Simulation summary

[r2SCAN+rVV10] Ba2IrNiZn6 (R-3m): cell volume per atom = 21 Å³ per atom
[HSE06] BaAu2GeTe4 (No. 23), (010) surface plane, d_slab = 11.9 Å: computed bandgap energy = 1.4 eV
[PBEsol] RuFeIrSi (No. 216), (110) surface plane, d_slab = 6.2 Å: surface energy = 2.2 J m-2
[r2SCAN] CsAcSSe (No. 160), (11-20) surface plane, d_slab = 6.7 Å: computed bandgap energy = 2.4 eV
[r2SCAN] Ba2TiFeO6 (No. 225): lattice parameter a = 7.941 Å
[GAM] GaAlP2 (No. 11), (001) surface plane, d_slab = 19.3 Å: ionization potential = 4.8 eV
[HSE06] NbRh2Al3 (No. 123), (110) surface plane, d_slab = 10.4 Å: vacuum work function = 4.5 eV
[HSE06] Ba2HgAsSb (No. 11): computed smallest direct gap = 0.750 eV
[HSE06+D3(BJ)] TaWV2Se8 (No. 44), Sb incorporated on the vanadium sublattice, 1/4 substitution: cell spin magnetic moment = 4.004 Bohr magnetons, highest spin moment of any atom = 1.490 Bohr magnetons
[r2SCAN+D4] SrHOI (No. 186), (11-20) surface plane, d_slab = 8.4 Å: ionization potential = 6.0 eV
[HSE06] Ga2SiSe (No. 122), (110) surface plane, d_slab = 4.0 Å: E_vac − E_CBM = 3.7 eV
[WC] Y4Al2O9 (P21/c), neutral Y vacancy (site 4 of 4), 60-atom cell: cell spin magnetic moment = 3 Bohr magnetons, highest spin moment of any atom = 0.575 Bohr magnetons
[TM] HfAs (R3m), neutral As vacancy (site 2 of 2), 28-atom cell: average DOS within approximately ±0.4 eV of the Fermi level = 0.365 states/eV per atom
[HSE06] Ta7NbC4 (P3m1), Ge substituting for C (site 4 of 4), 1 in 16: computed E_gap (HOMO-LUMO) = 0.000 eV
[PBEsol] SrAl4O7 (No. 15), Na incorporated on the Sr sublattice, 1/4 substitution: substitutional energy = 5.2 eV
[rev-vdW-DF2] WPd4, (001) film, about 8 Å thick, with Pt for the outermost Pd: vacuum work function = 5.6 eV
[HSE12s] La3FeC3 (No. 63): net magnetization = 0.3 μ_B/atom
[r2SCAN] V2Pd5 (No. 15), (001) surface plane, d_slab = 10.5 Å: surface energy = 1.9 J m-2
[WC] ilmenite CdSnO3 (No. 148), Bi incorporated on the Sn sublattice, 1/8 substitution: computed E_gap (HOMO-LUMO) = 0.000 eV
[r2SCAN] chalcopyrite CuAlSe2 (I-42d), Ir substituting for Al, 1 in 10: lattice parameter a = 5.591 Å, c lattice constant = 11.05 Å, doped-site bond distance d_avg, averaged over the 4 nearest neighbours = 2.433 Å, volume change per atom = -0.036 %
[HSE06] HfNb2Sn (No. 11), (100) surface plane, d_slab = 4.2 Å (remark: doubtful: it includes the strain energy of another functional's geometry): surface energy = 2.1 J m-2
[PET-OMat-S (machine-learned potential)] CaSiN2 (I-42d): incompressibility = 134 GPa
[r2SCAN] Fe4Pt3Ni5 (Pm), neutral Ni vacancy (site 3 of 3), 24-atom cell: average DOS within approximately ±0.4 eV of the Fermi level = 0.727 states/eV per atom, spin polarisation near the Fermi level = -59.35 %, cell spin magnetic moment = 34.15 Bohr magnetons, highest spin moment of any atom = 3.212 Bohr magnetons
[MS-B86bl] TaIr2, (010) film, about 12 Å thick, with Au for the outermost Ir: average DOS within approximately ±0.2 eV of the Fermi level = 0.561 states/eV per atom